Mg<sub>2</sub>CdZn<sub>3</sub>Se<sub>6</sub> (P3m1, trigonal) (-0.5% (11-20) biaxial strain) was studied in PBEsol, where its strain normal to the (11-20) plane equals 0.508 %.

Within r2SCAN, MgCdHgSe<sub>3</sub> (P3m1, trigonal) (-0.8% (11-20) biaxial strain) is found to have a strain normal to the (11-20) plane of 0.801 %.

Within PBE, LaYO<sub>3</sub> (lanthanum yttrium oxide) (P3m1, trigonal) (-2.4% (11-20) biaxial strain) is found to have a strain normal to the (11-20) plane of 2.525 %.

Mg<sub>2</sub>Mn<sub>3</sub>AlSe<sub>8</sub> (R-3m, rhombohedral) (+1% (11-20) biaxial strain) was studied in PBEsol, where its strain normal to the (11-20) plane equals -0.977 %.

wurtzite cadmium selenide (+1.6% (11-20) biaxial strain) was studied in PBEsol, where its strain normal to the (11-20) plane equals -1.734 %.

Within r2SCAN, Nb<sub>5</sub>N<sub>6</sub> (P6<sub>3</sub>/mcm, hexagonal) (+1% (11-20) biaxial strain) is found to have a strain normal to the (11-20) plane of -0.651 %.

Within r2SCAN, HfW<sub>2</sub>MoN<sub>4</sub> (P-3m1, trigonal) (+2.4% (11-20) biaxial strain) is found to have a strain normal to the (11-20) plane of -1.628 %.

Within r2SCAN, K<sub>2</sub>TaNbO<sub>6</sub> (R3m, rhombohedral) (-4.5% (11-20) biaxial strain) is found to have a strain normal to the (11-20) plane of 3.362 %.

Within PBEsol, Cr<sub>2</sub>Te<sub>3</sub> (chromium(III) telluride) (R-3, rhombohedral) (-1% (11-20) biaxial strain) is found to have a strain normal to the (11-20) plane of 0.727 %.

Mn<sub>6</sub>SnBi (P-6m2, hexagonal) (-3% (11-20) biaxial strain) was studied in PBE, where its strain normal to the (11-20) plane equals 2.804 %.

InGaNAs (P3m1, trigonal) (+1% (11-20) biaxial strain) was studied in r2SCAN, where its strain normal to the (11-20) plane equals -0.745 %.

KSrCO<sub>3</sub>F (P-6m2, hexagonal) (+2% (11-20) biaxial strain) was studied in PBE, where its strain normal to the (11-20) plane equals -1.261 %.

Within PBEsol, CaPt<sub>5</sub> (P6/mmm, hexagonal) (+1% (11-20) biaxial strain) is found to have a strain normal to the (11-20) plane of -0.837 %.

CdHgAsI (R3m) (+0.75% biaxial strain in the (11-20) plane) was studied in PBE, where its strain normal to the (11-20) plane equals -0.748 %.

SnGeSe2 (R-3m) (-1.5% biaxial strain in the (11-20) plane) was studied in PBE, where its strain normal to the (11-20) plane equals 0.967 %.

Al<sub>2</sub>PBi (R3m, rhombohedral) (+1.5% (11-20) biaxial strain) was studied in PBE, where its strain normal to the (11-20) plane equals -0.909 %.

Within LDA, MnBi (manganese bismuth) (P6<sub>3</sub>/mmc, hexagonal) (-2.25% (11-20) biaxial strain) is found to have a strain normal to the (11-20) plane of 1.873 %.

Within PBE, CoPd (P3m1, trigonal) (+2% (11-20) biaxial strain) is found to have a strain normal to the (11-20) plane of -1.535 %.

hexagonal diamond tin (P6<sub>3</sub>/mmc, hexagonal) (-1% (11-20) biaxial strain) was studied in PBEsol, where its strain normal to the (11-20) plane equals 0.705 %.

Within PBE, LaCrGe3 (P63/mmc) (-1.5% biaxial strain in the (11-20) plane) is found to have a strain normal to the (11-20) plane of 0.786 %.

Hg2Zn6S7Se (P3m1) (-2% biaxial strain in the (11-20) plane) was studied in PBE, where its strain normal to the (11-20) plane equals 1.931 %.

hcp zinc (+1.5% (11-20) biaxial strain) was studied in PBEsol, where its strain normal to the (11-20) plane equals -0.541 %.

Mg<sub>2</sub>In<sub>2</sub>O<sub>5</sub> (P6<sub>3</sub>/mmc, hexagonal) (-1% (11-20) biaxial strain) was studied in r2SCAN, where its strain normal to the (11-20) plane equals 1.080 %.

Within PBE, SnSi<sub>6</sub>C<sub>7</sub> (R3m, rhombohedral) (-2% (11-20) biaxial strain) is found to have a strain normal to the (11-20) plane of 0.820 %.

W<sub>2</sub>AlN (P6<sub>3</sub>/mmc, hexagonal) (-1% (11-20) biaxial strain) was studied in PBE, where its strain normal to the (11-20) plane equals 1.148 %.

Mg<sub>2</sub>CdZn<sub>3</sub>O<sub>6</sub> (P3m1, trigonal) (-1.2% (11-20) biaxial strain) was studied in PBEsol, where its strain normal to the (11-20) plane equals 1.044 %.

Within PBEsol, InScZnO<sub>4</sub> (R3m, rhombohedral) (-1.6% (11-20) biaxial strain) is found to have a strain normal to the (11-20) plane of 1.701 %.

Within PBEsol, In<sub>5</sub>P<sub>2</sub>As<sub>3</sub> (R3m, rhombohedral) (+1.5% (11-20) biaxial strain) is found to have a strain normal to the (11-20) plane of -1.033 %.

Ti<sub>2</sub>Co<sub>2</sub>NiSi<sub>4</sub> (P3m1, trigonal) (-1.5% (11-20) biaxial strain) was studied in PBEsol, where its strain normal to the (11-20) plane equals 1.688 %.

wurtzite indium arsenide (P6<sub>3</sub>mc, hexagonal) (+2.4% (11-20) biaxial strain) was studied in LDA, where its strain normal to the (11-20) plane equals -1.708 %.

Within PBEsol, low kalsilite (KAlSiO<sub>4</sub>) (-1% (11-20) biaxial strain) is found to have a strain normal to the (11-20) plane of 0.584 %.

Within PBE, TiCoGe (P-62m) (-1.2% biaxial strain in the (11-20) plane) (remark: doubtful) is found to have a strain normal to the (11-20) plane of 1.142 %.